Calculations on Al1 Sn1 Ti2 in P4/mmm with r2SCAN yield a reflectance at a wavelength of 450 nm of 44 %, a reflectance at a wavelength of 550 nm of 44 %, a reflectance at a wavelength of 633 nm of 47 % and a reflectance at a wavelength of 650 nm of 47 %. Calculations on Sc2Zn2Al in Immm with r2SCAN yield a plasma energy of 4.19 eV, a root-mean-square Fermi velocity of 3.81 ×10⁵ m/s, a ρ_0λ product of 11.8 ×10⁻¹⁶ Ω m², a ħω_p,min of 3.25 eV, an ω_p,max of 4.85 eV and a best-axis ρλ of 9.24 ×10⁻¹⁶ Ω m². Calculations on Sm3TbO6 in R-3 with r2SCAN yield an ab-plane effective electron mass of 0.50 m₀ and an electron m* (∥ c) of 0.43 m₀. With r2SCAN, we obtain for Cd1 Cs1 F6 Pd1 in Imma a cell volume per atom of 18.0 Å^3/atom. With r2SCAN+U, we obtain for Ag1 Cu1 F8 Tl2 in P-1 a magnetization M of 0.00 μ_B/atom. Calculations on Br8 Ge2 K1 Y1 in P-1 with r2SCAN+rVV10 yield an effective mass of holes at an angle of 18° to [1−10] of 0.80 m₀, an effective mass of holes at an angle of 13° to [11−1] of 2.5 m₀ and an effective mass of holes at an angle of 23° to [101] of 6.0 m₀. With r2SCAN+U, we obtain for Br6 Na1 Np1 Sn1 in P-31c a formation enthalpy of -1.51 eV/atom. Calculations on La3ScAl2O9 in P-3m1 with r2SCAN yield an in-plane (ab) hole effective mass of 1.7 m₀ and a hole effective mass along [001] of 1.8 m₀. With r2SCAN+U, we obtain for BaMnNpO5 in C2/c a theoretical electronic band gap of 1.42 eV. Calculations on Hf4 Se8 Sr1 in R-3m with r2SCAN+rVV10 yield a formation enthalpy of -1.64 eV/atom. Calculations on botallackite (Cu2(OH)3Cl) with r2SCAN+rVV10 yield an electron effective mass m* of 4.70 m₀. Calculations on Cs2 O4 Sn1 Sr1 in I-4 with r2SCAN shifted to the HSE06 gap yield a refractive index in the long-wavelength limit of 1.73, an optical permittivity ε_opt of 2.99, a refractive index at 589 nm of 1.76, a Δn (long-wavelength limit) of 0.027, a birefringence at 589 nm of 0.028 and a ν_d of 32. Calculations on Mn2 Ni1 P2 V1 in Pmc21 with r2SCAN yield a shear modulus G of 89.7 GPa, an elastic modulus (E) of 215 GPa, a Poisson's ratio ν of 0.20, a crystal density of 6.37 g/cm^3, a B of 118 GPa and a universal anisotropy index (5G_V/G_R + K_V/K_R − 6) of 0.22. Calculations on Rb2PbRhCl8 in P-1 with r2SCAN+rVV10 yield a DOS effective mass m_d* of the conduction band of 6.0 m₀, an effective DOS N_c (T = 300 K) of 3.7e+20 per cm³, a spacing of the two lowest conduction bands in the spin channel of the CBM of 1.27 eV, an effective mass of a hole (m*_h) of 2.8 m₀, an effective hole mass for density of states calculations of 3.8 m₀ and an effective density of states in the valence band at room temperature of 1.8e+20 per cm³. Calculations on NiCoMnF6 in P42nm with r2SCAN+U yield a shear modulus G of 34.8 GPa, an elastic modulus (E) of 94.7 GPa, a Poisson's ratio ν of 0.36, a crystal density of 4.42 g/cm^3, a B of 110 GPa and a universal anisotropy index (5G_V/G_R + K_V/K_R − 6) of 3.0. Calculations on Y2PdPt in P4/mmm with r2SCAN yield an average QTAIM charge of Y of 1.70 e, an average QTAIM charge of Pd of -1.50 e and an average QTAIM charge of Pt of -1.91 e.